First-principles data

Calculations on an O atom (bonded to 2 Ga and 2 Zn; 3.78 Å from the defect) at an O vacancy with one H 2.5 Å away (charge -1; as H on metal; the missing O was bonded to 2 In and 2 Zn; the metals nearest to the vacant site are In at 1.7 Å, Zn at 1.8 Å, In at 2.1 Å, Zn at 2.3 Å and Ga at 3.4 Å) in low-density amorphous InGaZnO₄ (5.24 g/cm³) with HSE06 on r²SCAN geometries (remark: such values missed their lab check; a learned potential made the glass; it may ionize in a larger cell; metals trap two of the electrons, and in HSE06 such forms are almost never as stable as charge +1) yield a quadrupole coupling C_Q of ¹⁷O of -3.15 MHz.
With r²SCAN, we obtain for an O atom (bonded to 2 Ga and 1 Zn; 2.53 Å from the defect) at interstitial H (charge -1; as a hydroxyl; nearest metals Ga at 2.4 Å, Zn at 2.4 Å, Zn at 2.5 Å, Ga at 3.0 Å and Ga at 3.4 Å) in amorphous Ga-Zn oxide (Ga:Zn = 2:1) (remark: such values missed their lab check; a learned potential made the glass; metals trap two of the electrons; includes a lasting rearrangement of the glass) a quadrupole coupling C_Q of ¹⁷O of 3.22 MHz and a field-gradient asymmetry η of 0.37.